DFT results

[r2SCAN+U+rVV10] FeCl2 in C2/m: average Bader volume of Fe = 10.7 Å3, average Bader volume of Cl = 27.0 Å3
[DFT (r2SCAN)] EuF6Th in Cmme: average Bader volume of Eu = 19.4 Å3, average Bader volume of Th = 16.7 Å3, average Bader volume of F = 15.5 Å3
[r2SCAN+U] As2Fe2H2O10Pb in C2/m: average Bader volume of Pb = 21.2 Å3, average Bader volume of Fe = 7.8 Å3, average Bader volume of H = 1.6 Å3, average Bader volume of As = 7.7 Å3, average Bader volume of O = 14.2 Å3
[DFT (r2SCAN)] Ag2HfIn2Pd2Zr in P-4m2: average Bader volume of Hf = 14.3 Å3, average Bader volume of Zr = 14.6 Å3, average Bader volume of Pd = 21.0 Å3, average Bader volume of Ag = 19.4 Å3, average Bader volume of In = 18.5 Å3
[DFT (r2SCAN)] Al3Mn in I4/mmm: average Bader volume of Mn = 17.1 Å3, average Bader volume of Al = 13.4 Å3
[r2SCAN+rVV10] Ag3Ba2Sb4Zn in P-4m2: average Bader volume of Ba = 27.8 Å3, average Bader volume of Ag = 22.4 Å3, average Bader volume of Zn = 18.2 Å3, average Bader volume of Sb = 31.4 Å3
[r2SCAN+rVV10] At2Ge in R-3m: average Bader volume of Ge = 20.6 Å3, average Bader volume of At = 46.7 Å3
[DFT (r2SCAN)] Al4CdPd5 in P4/mmm: average Bader volume of Pd = 21.1 Å3, average Bader volume of Cd = 16.6 Å3, average Bader volume of Al = 6.4 Å3